With LDA on r²SCAN+rVV10 geometries, we obtain for a polar o-phase (Pca21) ZrO2 (001) film with 6 layers of metal ions and vacuum on both sides (polar axis c, with 1 NH3 taken up on each face per 27 Å² cell, faces named by its polarization as cut) (remark: not checked against measurements) an energy of the parent bulk crystal relative to the bulk monoclinic (P21/c) phase of 40.1 meV per cation. With r²SCAN+rVV10, we obtain for a polar o-phase (Pca21) HfO2 (110) film with 3 layers of metal ions and vacuum on both sides (polar axis c, bare) (remark: not checked against measurements) an energy of the parent bulk crystal relative to the bulk monoclinic (P21/c) phase of 44.8 meV per cation. Calculations on a polar o-phase (Pca21) Hf0.5Zr0.5O2 (111) film with 5 layers of metal ions and vacuum on both sides (polar axis c, Hf and Zr in alternate planes, with 5 H2O taken up on each face per 45 Å² cell) with r²SCAN on r²SCAN+rVV10 geometries (remark: not checked against measurements) yield an energy of the parent bulk crystal relative to the bulk monoclinic (P21/c) phase of 54.6 meV per cation.